DFT results

Be3 Mg1 O4 in No. 121, (100) in-plane biaxial strain of -1% | r²SCAN | elastic strain energy 1.463 meV/atom | half-trace of the in-plane stress tensor (compression negative) -2.990 GPa
Ag3 Au1 Mg4 in No. 229, biaxially strained by -2.25% in the (001) plane, cell otherwise fixed | PBEsol (remark: doubtful: the k-mesh, or the interpolation on it, may be too coarse) | elastic strain energy 10.47 meV/atom